Computed values

## dried amorphous SiO2, with strained, exposed Si and 1.4 free OH per nm², reaction O-H* + B2H6 → O-B2H5* + H2, 1.45 nm² cell, gas at 10 Pa
transition-state theory on HSE06-D3(BJ)//r2SCAN+rVV10 results
remark: r2SCAN+rVV10 missed its lab check on sticking probabilities; one patch of a glass that a learned potential made; other bonds change too; the slab has a lower form; with estimated vibrations
log10 of the net rate per site in s⁻¹ at 150 °C, for this reaction in the absence of competing ones: -8.0
log10 of the net rate per site in s⁻¹ at 250 °C, for this reaction in the absence of competing ones: -6.2
log10 of the net rate per site in s⁻¹ at 350 °C, for this reaction in the absence of competing ones: -5.0
log10 of the net rate per site in s⁻¹ at 450 °C, for this reaction in the absence of competing ones: -4.1

## amorphous Al2O3 with 7.2×10¹⁴ OH/cm², reaction O-H* + GaMe3 → O-GaMe2* + CH4 (GaMe3 = trimethylgallium) at a full inhibitor layer of (dimethylamino)trimethylsilane (bound by SiMe3(NMe2) + H* → SiC3H9* + C2H7N; 2.7 per nm²), less one molecule per cell,, surface cell area 1.11 nm², p = 10 Pa
transition-state theory on HSE06-D3(BJ)//r2SCAN+rVV10 results
remark: not checked against measurements; one patch of a glass that a learned potential made; the slab has a lower form; with estimated vibrations
log10 of the net rate per site in s⁻¹ at 150 °C, for this reaction in the absence of competing ones: 4.4
log10 of the net rate per site in s⁻¹ at 250 °C, for this reaction in the absence of competing ones: 4.3
log10 of the net rate per site in s⁻¹ at 350 °C, for this reaction in the absence of competing ones: 3.9

## TiN(111) surface with a full O monolayer at bulk-continuation N sites, one in three O present as O-H, reaction O-H* + Ru(EtCp)2 → O-Ru(EtCp)* + EtCpH (Ru(EtCp)2 = bis(ethylcyclopentadienyl)ruthenium), surface cell area 0.93 nm², p = 10 Pa
transition-state theory on rev-vdW-DF2//r2SCAN+rVV10 results
remark: this method missed its lab check on sticking probabilities; a higher saddle may lie on the way; crowded by its periodic images; the path was followed in a higher electronic state; the saddle covers only part of the step
log10 of the net rate per site in s⁻¹ at 150 °C, for this reaction in the absence of competing ones: -13.9
log10 of the net rate per site in s⁻¹ at 250 °C, for this reaction in the absence of competing ones: -11.4
log10 of the net rate per site in s⁻¹ at 350 °C, for this reaction in the absence of competing ones: -9.7
log10 of the net rate per site in s⁻¹ at 450 °C, for this reaction in the absence of competing ones: -8.4

## clean Cu(111), reaction [C4H9O3P]H* + Ru(EtCp)2 → [C4H9O3P]Ru(EtCp)* + EtCpH (Ru(EtCp)2 = bis(ethylcyclopentadienyl)ruthenium) at a full inhibitor layer of butylphosphonic acid (bound by BuPO3H2 → PC4H10O3* + ½ H2; 5.4 per nm²), less one molecule per cell,, surface cell area 1.48 nm², p = 10 Pa
transition-state theory on optB88-vdW//r2SCAN+rVV10 results
remark: not checked against measurements; no saddle was found; the products lie above the transition state; the reference layer relaxed to a lower form; with estimated vibrations
log10 of the net rate per site in s⁻¹ at 150 °C, for this reaction in the absence of competing ones: -28.3
log10 of the net rate per site in s⁻¹ at 250 °C, for this reaction in the absence of competing ones: -22.8
log10 of the net rate per site in s⁻¹ at 350 °C, for this reaction in the absence of competing ones: -18.9

## clean Mo(110), reaction [C5H7O2]* + MoCp2H2 → H* + [C5H7O2]MoH(C5H5)2* (MoCp2H2 = bis(cyclopentadienyl)dihydridomolybdenum) at a full inhibitor layer of acetylacetone (enol) (bound by Hacac → C5H7O2* + ½ H2; 3.3 per nm²), less one molecule per cell,, surface cell area 1.54 nm², p = 10 Pa
transition-state theory on r2SCAN+rVV10 results
remark: not checked against measurements; from a constrained structure, not a true saddle; the final products' energy is unknown; with estimated vibrations
log10 of the net rate per site in s⁻¹ at 150 °C, for this reaction in the absence of competing ones: -51.4
log10 of the net rate per site in s⁻¹ at 250 °C, for this reaction in the absence of competing ones: -41.8
log10 of the net rate per site in s⁻¹ at 350 °C, for this reaction in the absence of competing ones: -35.3

## amorphous Si3N4 with 4.3 F and 4.3 NH per nm², reaction F* + MoCl5 → Cl* + MoFCl4, 1.16 nm² cell, gas at 10 Pa
transition-state theory on rev-vdW-DF2//r2SCAN+rVV10 results
remark: this method missed its lab check on sticking probabilities; a lower path may exist; its edge-sharing tetrahedra may be unusually reactive; one patch of a glass that a learned potential made; the slab has a lower form; with estimated vibrations
log10 of the net rate per site in s⁻¹ at 150 °C, for this reaction in the absence of competing ones: -7.4
log10 of the net rate per site in s⁻¹ at 250 °C, for this reaction in the absence of competing ones: -6.1
log10 of the net rate per site in s⁻¹ at 350 °C, for this reaction in the absence of competing ones: -5.2
log10 of the net rate per site in s⁻¹ at 450 °C, for this reaction in the absence of competing ones: -4.6

## bare W(110), reaction ZrCl4 → ZrCl3* + Cl*, 1.13 nm² cell, gas at 10 Pa
transition-state theory on r2SCAN+rVV10 results
remark: this method missed its lab check on sticking probabilities; no saddle was found; the adsorbed molecule has a nearly broken bond; the product can fall back, so it assumes a further step that takes 1 s
log10 of the net rate per site in s⁻¹ at 150 °C, for this reaction in the absence of competing ones: -0.3
log10 of the net rate per site in s⁻¹ at 250 °C, for this reaction in the absence of competing ones: -0.2
log10 of the net rate per site in s⁻¹ at 350 °C, for this reaction in the absence of competing ones: -0.2
log10 of the net rate per site in s⁻¹ at 450 °C, for this reaction in the absence of competing ones: -0.2

## amorphous TiO2 with 4.1×10¹⁴ OH/cm², reaction O-[C3H9Si]* + Ti(NMe2)4 → O-Ti(NMe2)3* + [C3H9Si]NMe2 (Ti(NMe2)4 = tetrakis(dimethylamido)titanium) at a full inhibitor layer of (dimethylamino)trimethylsilane (bound by SiMe3(NMe2) + H* → SiC3H9* + C2H7N; 3.4 per nm²), less one molecule per cell,, surface cell area 1.46 nm², p = 10 Pa
transition-state theory on r2SCAN+rVV10 results
remark: not checked against measurements; one patch of a glass that a learned potential made; with estimated vibrations
log10 of the net rate per site in s⁻¹ at 150 °C, for this reaction in the absence of competing ones: -20.1
log10 of the net rate per site in s⁻¹ at 250 °C, for this reaction in the absence of competing ones: -17.1
log10 of the net rate per site in s⁻¹ at 350 °C, for this reaction in the absence of competing ones: -15.0

## amorphous HfO2 with 6.7×10¹⁴ OH/cm², reaction O-H* + HfCp2Me2 → O-Hf(C5H5)2Me* + CH4 (HfCp2Me2 = bis(cyclopentadienyl)dimethylhafnium) at a full inhibitor layer of trimethoxy(propyl)silane (bound by Si(nPr)(OMe)3 + H* → SiC5H13O2* + CH4O; 2.5 per nm²), surface cell area 1.19 nm², p = 10 Pa
transition-state theory on r2SCAN+rVV10 results
remark: not checked against measurements; from a constrained structure, not a true saddle; one patch of a glass that a learned potential made; the final products' energy is unknown; with estimated vibrations
log10 of the net rate per site in s⁻¹ at 150 °C, for this reaction in the absence of competing ones: -38.9
log10 of the net rate per site in s⁻¹ at 250 °C, for this reaction in the absence of competing ones: -32.0
log10 of the net rate per site in s⁻¹ at 350 °C, for this reaction in the absence of competing ones: -27.3

## Cu2O(100) slab with 5.6 bridge-bonded OH per nm² (native Cu oxide model), reaction HfCl4 → HfCl3* + Cl* at a full inhibitor layer of butylphosphonic acid (bound by BuPO3H2 + OH* → PC4H10O3* + H2O; 5.6 per nm²), surface cell area 1.43 nm², p = 10 Pa
transition-state theory on optB88-vdW//r2SCAN+rVV10 results
remark: not checked against measurements; a surface atom is drawn up, over an unknown barrier; from a constrained structure, not a true saddle; the final products' energy is unknown; with estimated vibrations
log10 of the net rate per site in s⁻¹ at 150 °C, for this reaction in the absence of competing ones: -69.5
log10 of the net rate per site in s⁻¹ at 250 °C, for this reaction in the absence of competing ones: -56.2
log10 of the net rate per site in s⁻¹ at 350 °C, for this reaction in the absence of competing ones: -47.2

## clean Ru(0001), reaction C6H18NSi2* + H2O → SiMe3(NHSiMe3) + OH* at a full inhibitor layer of hexamethyldisilazane (bound by SiMe3(NHSiMe3) → Si2C6H18N* + ½ H2; 1.9 per nm²), surface cell area 1.57 nm², p = 10 Pa
transition-state theory on r2SCAN+rVV10 results
remark: this method missed its lab check on layers' densities and losses; the loss may only thin the layer
log10 of the net rate per site in s⁻¹ at 150 °C, for this reaction in the absence of competing ones: -2.7
log10 of the net rate per site in s⁻¹ at 250 °C, for this reaction in the absence of competing ones: -0.5
log10 of the net rate per site in s⁻¹ at 350 °C, for this reaction in the absence of competing ones: -0.2
log10 of the net rate per site in s⁻¹ at 450 °C, for this reaction in the absence of competing ones: 0.0

## monoclinic ZrO2(-111), hydroxylated (4.5 bridging OH per nm²), reaction O-H* + Ru(EtCp)2 → O-Ru(EtCp)* + EtCpH (Ru(EtCp)2 = bis(ethylcyclopentadienyl)ruthenium) at a full inhibitor layer of 3-hexyne (bound by hexyne + H* → C6H11*; 3.0 per nm²), surface cell area 1.33 nm², p = 10 Pa
transition-state theory on rev-vdW-DF2//r2SCAN+rVV10 results
remark: not checked against measurements; from a constrained structure, not a true saddle; the final products' energy is unknown; with estimated vibrations
log10 of the net rate per site in s⁻¹ at 150 °C, for this reaction in the absence of competing ones: -61.5
log10 of the net rate per site in s⁻¹ at 250 °C, for this reaction in the absence of competing ones: -50.1
log10 of the net rate per site in s⁻¹ at 350 °C, for this reaction in the absence of competing ones: -42.4

## OH-terminated wz-CoO(0001), 5.7 bridge-bonded OH per nm², a model for cobalt's native oxide, reaction HfCl4 → HfCl3* + Cl* at a full inhibitor layer of acetylacetone (enol) (bound by Hacac + OH* → C5H7O2* + H2O; 2.8 per nm²), surface cell area 1.40 nm², p = 10 Pa
transition-state theory on HSE06-D3(BJ)//r2SCAN+rVV10 results
remark: not checked against measurements; an unconfirmed saddle; other bonds change too; the product can fall back, so it assumes a further step that takes 1 s; with estimated vibrations
log10 of the net rate per site in s⁻¹ at 150 °C, for this reaction in the absence of competing ones: 4.1
log10 of the net rate per site in s⁻¹ at 250 °C, for this reaction in the absence of competing ones: 4.0
log10 of the net rate per site in s⁻¹ at 350 °C, for this reaction in the absence of competing ones: 3.7

## clean Pt(111), reaction HfCl4 → HfCl3* + Cl* at a full inhibitor layer of acetic acid (bound by AcOH → C2H3O2* + ½ H2; 7.2 per nm²), surface cell area 1.67 nm², p = 10 Pa
transition-state theory on rev-vdW-DF2//r2SCAN+rVV10 results
remark: not checked against measurements; a higher saddle may lie on the way; from a constrained structure, not a true saddle; includes a rearrangement of the surface; the inhibitors move aside, over an unknown barrier; the top may be a constrained point on the way into the layer; with estimated vibrations
log10 of the net rate per site in s⁻¹ at 150 °C, for this reaction in the absence of competing ones: -4.9
log10 of the net rate per site in s⁻¹ at 250 °C, for this reaction in the absence of competing ones: -4.1
log10 of the net rate per site in s⁻¹ at 350 °C, for this reaction in the absence of competing ones: -3.5

## clean Co(0001), reaction HfCl4 → HfCl3* + Cl* at a full inhibitor layer of aniline (bound by aniline → C6H6N* + ½ H2; 2.0 per nm²), less one molecule per cell,, surface cell area 1.47 nm², p = 10 Pa
transition-state theory on r2SCAN+rVV10 results
remark: not checked against measurements; an unconfirmed saddle; the product can fall back, so it assumes a further step that takes 1 s; with estimated vibrations
log10 of the net rate per site in s⁻¹ at 150 °C, for this reaction in the absence of competing ones: -0.4
log10 of the net rate per site in s⁻¹ at 250 °C, for this reaction in the absence of competing ones: -0.1
log10 of the net rate per site in s⁻¹ at 350 °C, for this reaction in the absence of competing ones: 0.1

## non-crystalline RuO2 skin on Ru(0001) carrying 3.8 OH groups per nm² (native oxide of ruthenium, modelled), reaction [C4H12NSi]* + Ru(tmm)(CO)3 → [C4H12NSi]Ru(tmm)(CO)2* + CO (Ru(tmm)(CO)3 = tricarbonyl(trimethylenemethane)ruthenium) at a full inhibitor layer of bis(dimethylamino)dimethylsilane (bound by SiMe2(NMe2)2 + H* → SiC4H12N* + C2H7N; 1.9 per nm²), surface cell area 1.57 nm², p = 10 Pa
transition-state theory on r2SCAN+rVV10 results
remark: not checked against measurements; an unconfirmed saddle; one patch of a glass that a learned potential made; with estimated vibrations
log10 of the net rate per site in s⁻¹ at 150 °C, for this reaction in the absence of competing ones: -19.3
log10 of the net rate per site in s⁻¹ at 250 °C, for this reaction in the absence of competing ones: -15.8
log10 of the net rate per site in s⁻¹ at 350 °C, for this reaction in the absence of competing ones: -13.5

## Si(100)-(2×1), with one H on each dimer atom, reaction Si-H* + BuSH → Si-SBu* + H2 (BuSH = butanethiol), 1.18 nm² cell, gas at 10 Pa
transition-state theory on r2SCAN+rVV10 results
remark: this method missed its lab check on sticking probabilities; with estimated vibrations
log10 of the net rate per site in s⁻¹ at 150 °C, for this reaction in the absence of competing ones: -15.4
log10 of the net rate per site in s⁻¹ at 250 °C, for this reaction in the absence of competing ones: -12.5
log10 of the net rate per site in s⁻¹ at 350 °C, for this reaction in the absence of competing ones: -10.6
log10 of the net rate per site in s⁻¹ at 450 °C, for this reaction in the absence of competing ones: -9.2

## amorphous MoO3 slab with a surface OH density of 4.1 per nm², modeling the native oxide on molybdenum, reaction Hf(OtBu)4 → Hf(OtBu)3* + OtBu* (Hf(OtBu)4 = tetrakis(tert-butoxo)hafnium), surface cell area 1.46 nm², p = 10 Pa
transition-state theory on r2SCAN+rVV10 results
remark: this method missed its lab check on sticking probabilities; crowded by its periodic images; from a constrained structure, not a true saddle; one patch of a glass that a learned potential made; the product can fall back, so it assumes a further step that takes 1 s; with estimated vibrations
log10 of the net rate per site in s⁻¹ at 150 °C, for this reaction in the absence of competing ones: 3.7
log10 of the net rate per site in s⁻¹ at 250 °C, for this reaction in the absence of competing ones: -0.2
log10 of the net rate per site in s⁻¹ at 350 °C, for this reaction in the absence of competing ones: -3.0
log10 of the net rate per site in s⁻¹ at 450 °C, for this reaction in the absence of competing ones: -5.0

## clean C54-TiSi2(001) surface, reaction MoCl5 → MoCl4* + Cl* at a full inhibitor layer of acetic acid (bound by AcOH → C2H3O2* + H*; 3.2 per nm²), surface cell area 1.57 nm², p = 10 Pa
transition-state theory on rev-vdW-DF2//r2SCAN+rVV10 results
remark: not checked against measurements; an unconfirmed saddle; other bonds change too; the slab has a lower form; with estimated vibrations
log10 of the net rate per site in s⁻¹ at 250 °C, for this reaction in the absence of competing ones: 4.1
log10 of the net rate per site in s⁻¹ at 400 °C, for this reaction in the absence of competing ones: 4.1
log10 of the net rate per site in s⁻¹ at 550 °C, for this reaction in the absence of competing ones: 3.8

## amorphous Ta2O5 with 4.7 OH per nm², reaction Hf(OiPr)4 → Hf(OiPr)3* + OiPr* (Hf(OiPr)4 = tetraisopropoxohafnium), 1.27 nm² cell, gas at 10 Pa
transition-state theory on ωB97M-V//r2SCAN+rVV10 results
remark: r2SCAN+rVV10 missed its lab check on sticking probabilities; crowded by its periodic images; one patch of a glass that a learned potential made; the adsorbed molecule has a nearly broken bond; the product can fall back, so it assumes a further step that takes 1 s; the saddle may be that of another motion; the slab has a lower form; with estimated vibrations
log10 of the net rate per site in s⁻¹ at 150 °C, for this reaction in the absence of competing ones: 1.6
log10 of the net rate per site in s⁻¹ at 250 °C, for this reaction in the absence of competing ones: 3.3
log10 of the net rate per site in s⁻¹ at 350 °C, for this reaction in the absence of competing ones: 3.2
log10 of the net rate per site in s⁻¹ at 450 °C, for this reaction in the absence of competing ones: 3.0